Simulation summary

Compound	Space group	System	Functional	γ$_{surf}$ [J m⁻²]
cubic EuPt$_{2}$	Fd$\bar{3}$m	(1 0 0) surface plane, terminated by a half-occupied layer of Eu over 2 Pt	r²SCAN	1.38
β-GaNi	-	(1 0 0) surface plane, terminated by a half-occupied layer of Ni over Ga	r²SCAN	1.88